Computed values

According to DFT-PBEsol, BaSrHf2O6 [Pmm2] (+1% biaxial strain in the (100) plane) has an electron effective mass of 0.47 electron masses.

According to DFT (LDA), InScAl2S6 [Cm] (remark: doubtful) has an electron effective mass of 0.67 electron masses.

According to DFT-PBEsol, YCuOS [Pmm2] (+0.8% biaxial strain in the (001) plane) has a longest distance from S to its first shell of neighbours of 2.336 Å.

According to rigid-ion Morse (force field), TiGeO4 [Pmmm] (+1% uniaxial strain along [100]) has an energy relative to the unstrained cell of 1.245 meV/atom and a uniaxial stress, positive in tension of 3.996 GPa.